{"formula": "CaYSe2F", "sg": "P4/nmm, tetragonal", "xc": "DFT (r2SCAN)", "a [Å]": 4.003, "cell length c [Å]": 14.21}
{"formula": "Ba5Ga", "sg": "P4/mmm, tetragonal", "case": "substitutional Sr impurity at the Ba site (site 2 of 3), 1 in every 20 substituted", "xc": "DFT (PBEsol)", "a [Å]": 4.118, "cell length c [Å]": 17.09, "⟨d⟩ from the doped site to its 5 NNs [Å]": 3.435, "volume change per atom [%]": -0.806}
{"formula": "CdGaSbS", "sg": "R3m, rhombohedral", "case": "substitutional Hg impurity at the Ga site, 1 in every 7 substituted", "xc": "DFT (r2SCAN)", "a [Å]": 4.257, "cell length c [Å]": 20.99, "⟨d⟩ from the doped site to its 4 NNs [Å]": 2.701, "volume change per atom [%]": 1.159}
{"formula": "Cu2MnGeSe4", "sg": "I-42m, tetragonal", "case": "substitutional Ag impurity at the Cu site, 1 in every 8 substituted", "xc": "DFT (PBEsol)", "a [Å]": 5.633, "cell length c [Å]": 11.06, "⟨d⟩ from the doped site to its 4 NNs [Å]": 2.554, "volume change per atom [%]": 1.590}
{"formula": "AgGaSSe", "sg": "I212121, orthorhombic", "case": "substitutional Sb impurity at the Se site, 10% Sb-doped", "xc": "DFT (r2SCAN)", "a [Å]": 5.764, "cell parameter along the b axis [Å]": 6.007, "cell length c [Å]": 10.77, "⟨d⟩ from the doped site to its 4 NNs [Å]": 2.671, "volume change per atom [%]": 0.946}
{"formula": "Pt5Se8Te2", "sg": "P3m1, trigonal", "xc": "r²SCAN+D3(BJ)", "a [Å]": 3.800, "cell length c [Å]": 25.82}
{"formula": "AlB2-type YB2", "sg": "P6/mmm", "case": "Ti substituting for Y, 1 in 8", "xc": "DFT (r2SCAN)", "a [Å]": 3.268, "cell length c [Å]": 3.794, "⟨d⟩ from the doped site to its 12 NNs [Å]": 2.602, "volume change per atom [%]": -3.731}
{"formula": "SnSi7", "sg": "P21/m, monoclinic", "case": "substitutional Al impurity at the Sn site, 25% Al-doped", "xc": "DFT (r2SCAN)", "a [Å]": 6.838, "cell parameter along the b axis [Å]": 3.864, "cell length c [Å]": 13.15, "⟨d⟩ from the doped site to its 4 NNs [Å]": 2.495, "volume change per atom [%]": -1.218}
{"formula": "Cs2Al2As2O9", "sg": "P-1, triclinic", "case": "substitutional Si impurity at the As site, 1 in every 4 substituted", "xc": "hybrid DFT (HSE06)", "a [Å]": 5.116, "cell parameter along the b axis [Å]": 7.301, "cell length c [Å]": 8.243, "⟨d⟩ from the doped site to its 4 NNs [Å]": 1.624, "volume change per atom [%]": -0.304}
{"formula": "V5S8", "sg": "C2/m", "case": "B substituting for S (site 2 of 3), 1 in 16", "xc": "DFT (r2SCAN)", "a [Å]": 11.39, "cell parameter along the b axis [Å]": 6.675, "cell length c [Å]": 7.966, "⟨d⟩ from the doped site to its 3 NNs [Å]": 2.010, "volume change per atom [%]": -0.526}
{"formula": "La2Cu2O5", "sg": "Pbam, orthorhombic", "case": "substitutional Fe impurity at the Cu site, 1 in every 8 substituted", "xc": "DFT (r2SCAN)", "a [Å]": 5.478, "cell parameter along the b axis [Å]": 10.53, "cell length c [Å]": 3.909, "⟨d⟩ from the doped site to its 4 NNs [Å]": 1.921, "volume change per atom [%]": 1.312}
{"formula": "La6ZnGa5", "sg": "Immm, orthorhombic", "xc": "DFT (PBEsol)", "a [Å]": 5.242, "cell parameter along the b axis [Å]": 7.416, "cell length c [Å]": 15.75, "density ρ [g/cm³]": 6.764, "avg. NN distance rNN [Å]": 3.201, "shortest interatomic distance d_min [Å]": 3.183}
{"formula": "Ti2MnTe6", "case": "isolated sheet", "xc": "DFT (PBEsol)", "a [Å]": 3.664, "cell parameter along the b axis [Å]": 18.70, "distance between the outermost atomic planes [Å]": 3.530}
{"formula": "GaAlSbAs", "sg": "P1, triclinic", "xc": "DFT (PBEsol)", "a [Å]": 4.176, "cell parameter along the b axis [Å]": 4.176, "cell length c [Å]": 5.917, "density ρ [g/cm³]": 4.722, "avg. NN distance rNN [Å]": 2.525, "average distance d_avg from Al to the 4 nearest atoms [Å]": 2.563}
{"formula": "Ca2GeS4", "sg": "Fddd", "xc": "hybrid DFT (HSE06)", "a [Å]": 7.583, "cell parameter along the b axis [Å]": 12.25, "cell length c [Å]": 15.12, "density ρ [g/cm³]": 2.657, "avg. NN distance rNN [Å]": 2.386, "shortest interatomic distance d_min [Å]": 2.214, "observed": "Ca2GeS4 (orthorhombic, Pnma): density 2.66 g/cm³ (calculated from X-ray cell)"}
{"formula": "wolframite-type nickel molybdate", "sg": "P2/c, monoclinic", "case": "substitutional Ta impurity at the Mo site, 1 in every 4 substituted", "xc": "DFT (r2SCAN)", "a [Å]": 4.552, "cell parameter along the b axis [Å]": 5.626, "cell length c [Å]": 4.900, "⟨d⟩ from the doped site to its 6 NNs [Å]": 2.002, "volume change per atom [%]": -0.445}